Computed values

When C6H9N3S2 [P2_1] is calculated with optB88-vdW, the mean electron mass is 1.90 electron masses. When Lu2SSe2 [Imm2] is calculated with PBEsol+D3(BJ) (remark: doubtful: it includes the strain energy of another functional's geometry), the energy relative to the Immm order is 4.728 meV/atom.